Calculated properties

Formula; Symmetry; Case; Functional; Result
Li₂BiCu₄O₈; P2/c; -; r²SCAN; "modulus of elasticity in shear 20 GPa; Young's modulus (Y) 55 GPa"
Fe₇Au₂Al; Pmma; (100) facet, slab: large; r²SCAN; E_ads(F) from r2SCAN -1.37 eV
AcZrO₂N; Pc; -; r²SCAN; enthalpy of formation -3.04 eV/atom
CaY₈MgSi₆O₂₆; P3; -; r²SCAN; enthalpy of formation -3.54 eV/atom